Computed values

Compound, Symmetry, System, Functional, Result
Ca3Mg2Cu2Sb4, P-3m1, "(10-11)-oriented surface, Cu-terminated, with Sb, Ca, Mg and Sb beneath", r2SCAN+rVV10, "Cu surface-atom displacement along the outward normal, referenced to the slab center -0.55 Å"
L10 MnGa, -, "(101)-oriented surface, MnGa-terminated, with MnGa beneath", DFT-r2SCAN, "Ga surface-atom displacement along the outward normal, referenced to the slab center 0.19 Å; Mn surface-atom displacement along the outward normal, referenced to the slab center 0.04 Å"
Ba3Mn2IrO9, R-3m, "(10-11)-oriented surface, terminated by a half layer of BaO, with Ba beneath", DFT-r2SCAN, "Ba surface-atom displacement along the outward normal, referenced to the slab center -0.22 Å; O surface-atom displacement along the outward normal, referenced to the slab center -0.22 Å"
Mn5Sn7, I4mm, "(110) surface, ending in half a plane of Sn over Sn", DFT-r2SCAN, "Sn surface-atom displacement along the outward normal, referenced to the slab center -0.10 Å"
NiAuIn2, P-3m1, "(10-10)-oriented surface, In-terminated, with NiAu beneath", DFT-r2SCAN, "In surface-atom displacement along the outward normal, referenced to the slab center -0.22 Å"
chalcopyrite BeSiN2, -, "(110)-oriented surface, BeSiN2-terminated, with BeSiN2 beneath", DFT-r2SCAN, "N surface-atom displacement along the outward normal, referenced to the slab center 0.00 Å; Be surface-atom displacement along the outward normal, referenced to the slab center -0.20 Å; Si surface-atom displacement along the outward normal, referenced to the slab center -0.21 Å"
YOF, P21/c, "(111)-oriented surface, F-terminated, with O beneath", DFT-r2SCAN, "F surface-atom displacement along the outward normal, referenced to the slab center -0.15 Å"
Mg3MnO2(BO3)2, C2/m, "(11-1)-oriented surface, O-terminated, with O and O beneath", r2SCAN+U, "O surface-atom displacement along the outward normal, referenced to the slab center 0.02 Å"
PdHfF6, R-3, "(0001)-oriented surface, terminated by a half layer of Pd, with 3 F beneath", DFT-r2SCAN, "Pd surface-atom displacement along the outward normal, referenced to the slab center -1.21 Å"
SrAg2Te2, P-3m1, "(10-11) surface, ending in Ag over Te", r2SCAN+rVV10, "Ag surface-atom displacement along the outward normal, referenced to the slab center -1.13 Å"
CaCuO2, Cmmm, "(111)-oriented surface, terminated by a half layer of O, with O and CaCu beneath", DFT-r2SCAN, "O surface-atom displacement along the outward normal, referenced to the slab center -0.26 Å"
Zr3GaC, Cmcm, "(010) surface, ending in half a plane of Ga over 2 Zr", DFT-r2SCAN, "Ga surface-atom displacement along the outward normal, referenced to the slab center -0.22 Å"